Simulation summary

formula	space group	case	functional	remark	result
barium zirconium oxide	No. 140	O self-interstitial, at the chemical potential limit most favorable to the defect	r2SCAN with HSE06 band edges	further charges may be stable	formation energy with the Fermi level at midgap 2.08 eV
In2O3	-	In migration by the vacancy mechanism, bixbyite, charge -3	RPA+ on r2SCAN's orbitals	not checked against measurements	2NN hop barrier (d = 3.37 Å) 2.13 eV